Simulation summary

## non-crystalline In–Ga–Zn oxide with [In]:[Ga]:[Zn] = 5:1:3, O atom (of a hydroxyl; neighbours Zn at 2.02 Å (which has 4 O), Zn at 2.03 Å (4 O), Zn at 2.08 Å (4 O); H at 0.997 Å; 1.0 Å from the defect) at interstitial H (charge +1; as a hydroxyl; nearest metals Zn at 2.3 Å, Zn at 2.4 Å, Zn at 2.6 Å, In at 2.8 Å and Zn at 3.0 Å)
LAK ΔSCF on r2SCAN geometries results
remark: a learned potential made the glass; without the cell's charged background, about 0.2 eV higher per unit of positive charge
core-level O 1s binding-energy shift (relative to its element's mean in the defect-free film): 1.76 eV

## amorphous HfO2 on amorphous In2O3, O atom (bonded to 1 H at 1.00 Å, 1 Hf at 2.22 Å and 2 In at 2.31 to 2.35 Å; bonded to the added H; 0.7 Å into the amorphous In2O3 from the interface) at interstitial H (charge +1; 1.0 Å into the amorphous In2O3 from the interface) in a stack
r2SCAN ΔSCF on HSE06 geometries results
remark: atoms' shifts narrowly missed their lab check; one small model of the interface
core-level O 1s binding-energy shift (relative to the mean line inside the amorphous In2O3 without the defect): 1.46 eV

## bare (110)-oriented tungsten surface, O atom (in C11H10Co2O5; bonded to C, and to 2 W of the surface) of the adsorbed product of the step CCTBA → CO* + C11H10Co2O5* (CCTBA dissociates at its Co-C bond), adsorbed at a surface density of 0.88 × 10¹⁴ per cm²
r2SCAN ΔSCF on r2SCAN+rVV10 geometries results
remark: not checked against measurements; the product may have lower forms
core-level O 1s binding-energy shift (relative to O bonded to C in gaseous CCTBA, after adding the adsorbate-free surface's work function): -3.20 eV
initial-state part of the O 1s shift (relative to O bonded to C in gaseous CCTBA, after adding the adsorbate-free surface's work function): -0.23 eV
final-state (screening) part of the O 1s shift (relative to O bonded to C in gaseous CCTBA, after adding the adsorbate-free surface's work function): -2.97 eV

## non-crystalline In–Ga–Zn oxide with [In]:[Ga]:[Zn] = 1:3:2, O atom (neighbours Ga at 1.80 Å (which has 4 O), Zn at 1.94 Å (4 O), Zn at 1.98 Å (4 O)), undefected host, quenched structure no. 8
LAK ΔSCF on r2SCAN geometries results
remark: not checked against measurements; a learned potential made the glass
core-level O 1s binding-energy shift (relative to its element's mean in the defect-free film): -0.27 eV

## Ru(0001), with a quarter layer of O in hcp hollows (2×2), O atom (bonded to H and Si, and to Ru of the surface; donating an H bond to O) of intact adsorbed SiMe3(OH), coverage 0.99 per nm²
r2SCAN ΔSCF on r2SCAN+rVV10 geometries results
remark: not checked against measurements
core-level O 1s binding-energy shift (relative to O bonded to H and Si in gaseous SiMe3(OH), after adding the adsorbate-free surface's work function): -0.57 eV
initial-state part of the O 1s shift (relative to O bonded to H and Si in gaseous SiMe3(OH), after adding the adsorbate-free surface's work function): 2.19 eV
final-state (screening) part of the O 1s shift (relative to O bonded to H and Si in gaseous SiMe3(OH), after adding the adsorbate-free surface's work function): -2.76 eV

## amorphous InGaZnO4 (cooled at 3 K/ps), O atom (of a hydroxyl; neighbours Ga at 1.95 Å (which has 5 O), In at 2.12 Å (6 O); H at 0.982 Å; 0.98 Å from the defect) at interstitial H (charge +1; as a hydroxyl; nearest metals Ga at 2.3 Å, Ga at 2.6 Å, In at 2.8 Å, Zn at 2.9 Å and In at 3.0 Å)
r2SCAN ΔSCF results
remark: a learned potential made the glass; includes a lasting rearrangement of the glass; without the cell's charged background, about 0.2 eV higher per unit of positive charge
core-level O 1s binding-energy shift (relative to its element's mean in the defect-free film): 0.77 eV

## ordered Hf₀.₅Zr₀.₅O₂ [#7], lanthanum–tungsten complex (LaHf–WHf), polar orthorhombic phase, Hf and Zr in alternate (001) planes, charge +1, atom: O with 1 W at 1.81 Å, 1 Zr at 2.34 Å and 1 La at 2.49 Å, 1.8 Å from the defect
r2SCAN ΔSCF results
remark: such values missed their lab check
core-level O 1s binding-energy shift (relative to the same site in the perfect crystal): 1.18 eV
core-level O 1s binding-energy shift (relative to the mean over O's sites in the perfect crystal): 0.96 eV
initial-state part of the O 1s shift (relative to the same site in the perfect crystal): 1.59 eV
final-state (screening) part of the O 1s shift (relative to the same site in the perfect crystal): -0.41 eV

## a-Al₂O₃/a-In₃GaZn₂O₈ stack, O atom (bonded to 2 Ga at 1.81 to 1.91 Å and 1 Zn at 1.94 Å; 2.7 Å from the defect's centre; 2.3 Å into the amorphous In3GaZn2O8 from the interface) at an O vacancy with added NH (charge +3; spin moment 1 μB; 1.0 Å into the amorphous In3GaZn2O8 from the interface) in a stack
PBEsol ΔSCF on HSE06 geometries results
remark: atoms' shifts narrowly missed their lab check; one small model of the interface; the mean of any spin-split line; includes a wider rearrangement of the stack; atoms move off their sites
core-level O 1s binding-energy shift (relative to the mean line inside the amorphous In3GaZn2O8 without the defect): 0.69 eV

## SiO₂/Si(001) (model 3), O atom (bonded to 2 Si at 1.61 to 1.65 Å with an angle of 162°; 4.6 Å from the defect's centre; 0.6 Å into the amorphous SiO2 from the interface) at a Si vacancy with added H (charge +1; 3.1 Å into the Si from the interface) in a stack
HSE06 ΔSCF results
remark: atoms' shifts narrowly missed their lab check; one small model of the interface; atoms move off their sites
core-level O 1s binding-energy shift (relative to the same atom without the defect): 1.05 eV

## non-crystalline Ga-Zn oxide of metal composition Ga:Zn = 1:1, O atom (neighbours Ga at 1.81 Å (which has 4 O), Zn at 1.89 Å (4 O), Ga at 1.90 Å (3 O); 2.96 Å from the defect) at an O vacancy (charge 0; the missing O was bonded to 1 Ga and 2 Zn; nearest metals Ga at 1.5 Å, Zn at 1.8 Å, Zn at 2.1 Å, Ga at 2.8 Å and Ga at 3.3 Å)
r2SCAN ΔSCF results
remark: not checked against measurements; a learned potential made the glass
core-level O 1s binding-energy shift (relative to its element's mean in the defect-free film): -0.03 eV

## monoclinic HfO2 [P21/c], La on Hf's site next to Zr on Hf's site, charge -1, atom: O with 1 Zr at 1.97 Å, 1 Hf at 2.07 Å and 1 La at 2.26 Å, 2.0 Å from the defect
HSE06 ΔSCF on r2SCAN geometries results
remark: such values missed their lab check
core-level O 1s binding-energy shift (relative to the same site in the perfect crystal): -0.61 eV
core-level O 1s binding-energy shift (relative to the mean over O's sites in the perfect crystal): -0.87 eV

## hexagonal La₂O₃(0001) hydroxylated to 10.0 OH groups/nm², O atom (bonded to H and C, and to La of the surface; donating an H bond to O) of intact adsorbed MeOH, adsorbed at a surface density of 0.83 × 10¹⁴ per cm²
HSE06 ΔSCF on r2SCAN+rVV10 geometries results
remark: not checked against measurements; one of several forms of this termination; the surface is metastable, as it has a lower form; a bond of the surface opens; a little less sure, as it converged slowly
core-level O 1s binding-energy shift (relative to O bonded to H and C in gaseous MeOH): -2.71 eV

## non-crystalline In–Ga–Zn oxide with [In]:[Ga]:[Zn] = 1:4:1, O atom (neighbours Ga at 1.84 Å (which has 4 O), Ga at 1.95 Å (5 O), Ga at 2.06 Å (5 O); 3.13 Å from the defect) at an O vacancy (charge 0; the missing O was bonded to 1 In, 1 Ga and 1 Zn; nearest metals Ga at 1.5 Å, In at 1.6 Å, Zn at 2.2 Å, Ga at 3.3 Å and Ga at 3.6 Å)
HSE06 ΔSCF on r2SCAN geometries results
remark: not checked against measurements; a learned potential made the glass
core-level O 1s binding-energy shift (relative to its element's mean in the defect-free film): 0.21 eV

## bare (0001)-oriented cobalt surface, O atom (in C11H10Co2O5; bonded to C; O-C 1.18 Å) of the adsorbed product of the step CCTBA → CO* + C11H10Co2O5* (CCTBA dissociates at its Co-C bond), adsorbed at a surface density of 1.19 × 10¹⁴ per cm²
RPBE ΔSCF on r2SCAN+rVV10 geometries results
remark: not checked against measurements; the product may have lower forms
core-level O 1s binding-energy shift (relative to O bonded to C in gaseous CCTBA, after adding the adsorbate-free surface's work function): -3.36 eV

## HfO₂ (monoclinic, (010) orientation) between TiN(001) electrode layers, O atom (bonded to 2 Hf at 2.01 to 2.04 Å and 1 Ti at 2.14 Å; 3.0 Å from the defect's centre; 2.1 Å into the monoclinic HfO2(010) from the electrode's outer plane) at Al on Hf's site (3.3 Å into the monoclinic HfO2(010) from the electrode's outer plane) in a stack
LAK ΔSCF on r2SCAN geometries results
remark: atoms' shifts narrowly missed their lab check; one small model of the interface; the stack has a lower, rebuilt form
core-level O 1s binding-energy shift (relative to the same atom without the defect): -0.74 eV

## amorphous Ga-Zn oxide (Ga:Zn = 5:1), O atom (neighbours Ga at 1.86 Å (which has 4 O), Ga at 1.96 Å (4 O), Zn at 2.06 Å (5 O), Ga at 2.13 Å (6 O); 2.61 Å from the defect) at an O vacancy holding one H (charge +1; as H on metal; the missing O was bonded to 3 Ga; nearest metals Ga at 1.8 Å, Ga at 2.1 Å, Ga at 2.9 Å, Ga at 3.1 Å and Ga at 3.7 Å)
HSE06 ΔSCF on r2SCAN geometries results
remark: not checked against measurements; a learned potential made the glass; includes a lasting rearrangement of the glass; without the cell's charged background, about 0.2 eV higher per unit of positive charge
core-level O 1s binding-energy shift (relative to its element's mean in the defect-free film): 0.46 eV

## SiO₂(101) (α-cristobalite, OSiMe3: 2.4 nm⁻², OH: 2.4 nm⁻²), O atom (in a molecule with no bond to the surface; bonded to C and Hf; one of 4 alike) of intact adsorbed Hf(OMe)4, adsorbed at a surface density of 0.61 × 10¹⁴ per cm²
HSE06 ΔSCF on r2SCAN+rVV10 geometries results
remark: not checked against measurements; one of several forms of this termination
core-level O 1s binding-energy shift (relative to O bonded to C and Hf in gaseous Hf(OMe)4): -0.45 eV

## non-crystalline In–Ga–Zn oxide with [In]:[Ga]:[Zn] = 2:1:2, O atom (of those within 4 Å) whose 1s level changes most at an O vacancy (charge +2)
r2SCAN ΔSCF results
remark: not checked against measurements; a learned potential made the glass; without the cell's charged background, about 0.2 eV higher per unit of positive charge; some sites include a lasting rearrangement of the glass
core-level O 1s binding-energy shift (relative to its element's mean in the defect-free film, mean over the 3 sites where it's bonded to 3 In and 1 Zn): 0.52 eV
core-level O 1s binding-energy shift (relative to its element's mean in the defect-free film, mean over the 4 sites where it's bonded to 1 In, 1 Ga and 1 Zn): 0.80 eV

## monoclinic Ga₂O₃, gold substituting for gallium (AuGa), charge -2, on the Ga site with 6 O at 1.94 to 2.07 Å, atom: O with 2 Ga at 1.79 Å, 2.0 Å from the defect
r2SCAN ΔSCF results
remark: such values missed their lab check
core-level O 1s binding-energy shift (relative to the same site in the perfect crystal): -1.81 eV
core-level O 1s binding-energy shift (relative to the mean over O's sites in the perfect crystal): -1.69 eV
initial-state part of the O 1s shift (relative to the same site in the perfect crystal): -1.65 eV
final-state (screening) part of the O 1s shift (relative to the same site in the perfect crystal): -0.16 eV

## amorphous In-Zn oxide (In:Zn = 1:5), O atom (neighbours Zn at 1.97 Å (which has 4 O), Zn at 2.01 Å (4 O), Zn at 2.01 Å (4 O), Zn at 2.10 Å (4 O); 2.02 Å from the defect) at an O vacancy (charge +2; the missing O was bonded to 4 Zn; nearest metals Zn at 1.9 Å, Zn at 2.0 Å, Zn at 2.1 Å, Zn at 2.9 Å and Zn at 3.3 Å)
LAK ΔSCF on r2SCAN geometries results
remark: not checked against measurements; a learned potential made the glass; without the cell's charged background, about 0.2 eV higher per unit of positive charge
core-level O 1s binding-energy shift (relative to its element's mean in the defect-free film): 0.48 eV

## clean NiSi(010) (Pnma setting, b the shortest axis), O atom (bonded to C and Si, and to Ni of the surface) of intact adsorbed Si(OEt)4, adsorbed at a surface density of 0.44 × 10¹⁴ per cm²
RPBE ΔSCF on r2SCAN+rVV10 geometries results
remark: not checked against measurements; the thin slab distorts; the surface is metastable, as it has a lower form
core-level O 1s binding-energy shift (relative to O bonded to C and Si in gaseous Si(OEt)4, after adding the adsorbate-free surface's work function): 0.41 eV

## Si(111) surface with each topmost Si atom capped by one CH₃, O atom (in HO2Ru; bonded to Ru) of reacted RuO4 (split into HORu (with H from the slab, on C) and 3 × O (on Si)), adsorbed at a surface density of 0.87 × 10¹⁴ per cm²
r2SCAN ΔSCF on r2SCAN+rVV10 geometries results
remark: not checked against measurements; other products may be lower; less sure, as electrons probably drifted into a level that the hole pulls down
core-level O 1s binding-energy shift (relative to O bonded to Ru in gaseous RuO4): -5.65 eV
final-state (screening) part of the O 1s shift (relative to O bonded to Ru in gaseous RuO4): -2.46 eV

## non-crystalline In-Ga oxide of metal composition In:Ga = 2:1, O atom (of a hydroxyl; neighbours In at 2.17 Å (which has 6 O), In at 2.29 Å (5 O), In at 2.38 Å (6 O); H at 0.985 Å; 0.98 Å from the defect) at interstitial H (charge -1; as a hydroxyl; nearest metals In at 2.4 Å, Ga at 2.4 Å, In at 2.6 Å, In at 2.6 Å and In at 3.1 Å)
r2SCAN ΔSCF results
remark: a learned potential made the glass; metals trap two of the electrons, and in HSE06 such forms are almost never as stable as charge +1; includes a lasting rearrangement of the glass; without the cell's charged background, about 0.2 eV higher per unit of positive charge
core-level O 1s binding-energy shift (relative to its element's mean in the defect-free film): 1.46 eV

## a-ZrO₂/a-SiO₂ stack, O atom (bonded to 2 Si at 1.62 to 1.63 Å and 1 Zr at 2.73 Å; 3.8 Å from the defect's centre; 0.7 Å into the amorphous SiO2 from the interface) at interstitial H (charge -1; 0.4 Å into the amorphous SiO2 from the interface) in a stack
PBEsol ΔSCF on HSE06 geometries results
remark: atoms' shifts narrowly missed their lab check; one small model of the interface; includes a wider rearrangement of the stack
core-level O 1s binding-energy shift (relative to the same atom without the defect): -0.67 eV
initial-state part of the O 1s shift (relative to the same atom without the defect): -0.75 eV
final-state (screening) part of the O 1s shift (relative to the same atom without the defect): 0.08 eV

## orthorhombic Hf0.5Zr0.5O2(100) on amorphous Al2O3, O atom (bonded to 1 Al at 1.76 Å, 1 Hf at 2.09 Å and 1 Zr at 2.12 Å; 5.1 Å from the defect's centre; 0.1 Å into the orthorhombic Hf0.5Zr0.5O2 from the interface) at interstitial O (charge 0; 4.1 Å into the amorphous Al2O3 from the interface) in a stack
HSE06 ΔSCF results
remark: atoms' shifts narrowly missed their lab check; one small model of the interface; the alloy is an ordered stand-in; a lower structure may be missing
core-level O 1s binding-energy shift (relative to the same atom without the defect): 0.02 eV

## bare (111)-oriented platinum surface, O atom (bonded to C, and to Pt of the surface; accepting an H bond from O) of intact adsorbed hexafluoroacetylacetone (enol), adsorbed at a surface density of 0.94 × 10¹⁴ per cm²
PBEsol ΔSCF on r2SCAN+rVV10 geometries results
remark: not checked against measurements
core-level O 1s binding-energy shift (relative to O bonded to C in gaseous Hhfac, after adding the adsorbate-free surface's work function): -2.69 eV

## a-Al₂O₃/a-InGaZn₄O₇ stack, O atom (bonded to 1 Al at 1.77 Å and 2 Zn at 1.88 to 2.02 Å; 2.8 Å from the defect's centre; 0.4 Å into the amorphous Al2O3 from the interface) at an O vacancy (charge 0; 0.1 Å into the amorphous Al2O3 from the interface) in a stack
PBEsol ΔSCF on HSE06 geometries results
remark: atoms' shifts narrowly missed their lab check; one small model of the interface; includes a wider rearrangement of the stack
core-level O 1s binding-energy shift (relative to the mean line inside the amorphous Al2O3 without the defect): -0.97 eV
initial-state part of the O 1s shift (relative to the mean line inside the amorphous Al2O3 without the defect): -0.10 eV
final-state (screening) part of the O 1s shift (relative to the mean line inside the amorphous Al2O3 without the defect): -0.87 eV

## non-crystalline In–Ga–Zn oxide with [In]:[Ga]:[Zn] = 2:3:1, O atom (of a hydroxyl; neighbours Ga at 1.94 Å (which has 5 O), Zn at 2.04 Å (6 O); H at 0.981 Å; 0.98 Å from the defect) at interstitial H (charge -1; as a hydroxyl; nearest metals Ga at 2.4 Å, Zn at 2.6 Å, In at 2.8 Å, Ga at 3.0 Å and Ga at 3.1 Å)
r2SCAN ΔSCF results
remark: a learned potential made the glass; metals trap two of the electrons, and in HSE06 such forms are almost never as stable as charge +1; includes a lasting rearrangement of the glass; without the cell's charged background, about 0.2 eV higher per unit of positive charge
core-level O 1s binding-energy shift (relative to its element's mean in the defect-free film): 0.68 eV

## baddeleyite (ZrO₂), carbon–titanium complex (CO–TiZr), charge +2, on the O site with 3 Zr at 2.05 to 2.16 Å, atom: O with 1 C at 1.49 Å, 2 Zr at 2.21 to 2.22 Å and 1 Ti at 2.34 Å, 1.5 Å from the defect
PBEsol ΔSCF on r2SCAN geometries results
remark: such values missed their lab check
core-level O 1s binding-energy shift (relative to the same site in the perfect crystal): 1.71 eV
core-level O 1s binding-energy shift (relative to the mean over O's sites in the perfect crystal): 1.49 eV

## cubic Y₂O₃ [#206], calcium–vacancy complex (CaY–VO), charge -1, on the Y site with 6 O at 2.28 Å, atom: O with 3 Y at 2.21 to 2.30 Å and 1 Ca at 2.37 Å, 2.4 Å from the defect
PBEsol ΔSCF on r2SCAN geometries results
remark: such values missed their lab check
core-level O 1s binding-energy shift (relative to the perfect crystal): -0.58 eV

## amorphous In-Ga-Zn oxide (In:Ga:Zn = 3:1:1), O atom (neighbours Zn at 1.89 Å (which has 4 O), In at 2.09 Å (5 O), In at 2.12 Å (5 O); 2.6 Å from the defect) at interstitial H (charge -1; as H on metal; nearest metals In at 1.9 Å, In at 2.0 Å, Zn at 2.7 Å, Ga at 2.9 Å and In at 3.4 Å)
HSE06 ΔSCF on r2SCAN geometries results
remark: not checked against measurements; a learned potential made the glass; usually not the lowest form at this charge; without the cell's charged background, about 0.2 eV higher per unit of positive charge
core-level O 1s binding-energy shift (relative to its element's mean in the defect-free film): -1.21 eV

## cubic In₂O₃, molybdenum–oxygen complex (Mo(In)–Oᵢ), charge +3, on the In site with 6 O at 2.13 to 2.23 Å, atom: O with 1 O at 1.46 Å, 1 Mo at 2.01 Å and 1 In at 2.23 Å, part of the defect
PBEsol ΔSCF on r2SCAN geometries results
remark: such values missed their lab check
core-level O 1s binding-energy shift (relative to the perfect crystal): 3.63 eV